| formula | space group | theory | reflectance at a wavelength of 450 nm [%] | reflectance at a wavelength of 550 nm [%] | reflectance at a wavelength of 633 nm [%] | reflectance at a wavelength of 650 nm [%] |
|---|---|---|---|---|---|---|
| CuAg5Au2 | Pbam | r2SCAN | 57 | 81 | 93 | 94 |
| Au3SiBi | Pmn21 | r2SCAN | 63 | 62 | 61 | 61 |
| In3Ga3Bi | R-3 | r2SCAN | 83 | 82 | 82 | 82 |
| ZrTi3Au4 | P4mm | r2SCAN | 50 | 57 | 57 | 57 |
| Mn2RuSi | F-43m | r2SCAN | 52 | 49 | 51 | 51 |
| Sc2VCo3 | R-3m | r2SCAN | 61 | 58 | 56 | 56 |
| Ag3Zn12Al | P4/mmm | r2SCAN | 78 | 85 | 88 | 88 |
| Sr2NiCuN | P4/mmm | r2SCAN | 46 | 44 | 46 | 46 |
| La2Pd17 | R-3m | r2SCAN | 54 | 55 | 59 | 60 |
| CaMgAuAl | C2/m | r2SCAN | 58 | 57 | 58 | 59 |
| MoPd9Zn2 | P4/mmm | r2SCAN | 63 | 65 | 67 | 68 |
| Nb3WMo | C2/m | r2SCAN | 58 | 57 | 60 | 60 |